DFT results

- interstitial B in a stack of monoclinic ZrO2(010) between TiN(001) electrodes with 5.5 more O per nm², 1.2 Å from the electrode's outer plane at interface 1, 9.2×10¹³ per cm²: r2SCAN (remark: one site in one model) Bader charge transfer from defect to electrode, in electrons gained by the electrode 1.54, shortest bond distance from the B atom, to a neighboring O 1.35 Å, Bader charge of the B atom 2.37 e
- clean W(110), reaction HfCl4 → HfCl3* + Cl* at a full inhibitor layer of butylamine (bound by BuNH2 → C4H10N* + ½ H2; 6.1 per nm²), less one molecule per cell,, supercell area 1.48 nm², p_gas = 10 Pa: transition-state theory on rev-vdW-DF2//r2SCAN+rVV10 (remark: not checked against measurements; from a constrained structure, not a true saddle; the inhibitors move aside, over an unknown barrier; the product can fall back, so it assumes a further step that takes 1 s; the top may be a constrained point on the way into the layer; with estimated vibrations) log10 of the net rate per site in s⁻¹ at 150 °C, ignoring competing reactions -23.7, log10 of the net rate per site in s⁻¹ at 250 °C, ignoring competing reactions -19.6, log10 of the net rate per site in s⁻¹ at 350 °C, ignoring competing reactions -18.4